DFT results

SnSe2 on Mo0.75W0.25Se2 by r²SCAN+rVV10 with HSE06 band edges -> CBM of the top layer relative to the bottom layer -1.28 eV
CdCl2/BiOBr vdW heterojunction by r²SCAN+rVV10 with HSE06 band edges -> CBM of the top layer relative to the bottom layer 1.27 eV
CaI2 on SnSe2 by r²SCAN+rVV10 with HSE06 band edges -> CBM of the top layer relative to the bottom layer 2.61 eV
PbI2 on MoS2 by r²SCAN+rVV10 with HSE06 band edges -> CBM of the top layer relative to the bottom layer -0.0910 eV